r2SCAN with HSE06 band edges gives a K-on-Tl antisite in KTlO2 (space group R-3m) (at the chemical potential limit most favorable to the defect) (remark: further charges may be stable) a formation energy E_f of the defect with charge -1 for a Fermi level at the top of the valence band of 3.97 eV and a formation energy E_f of the defect with charge -2 for a Fermi level at the top of the valence band of 5.17 eV.